Simulation summary

Task: estimate the HSE03 result for triclinic AlInMgSe3S in No. 1 (remark: doubtful: it includes the strain energy of another functional's geometry).
Answer: formation energy referenced to the I-4 phases of MgInAlSe4 and MgInAlS4 2.513 meV atom⁻¹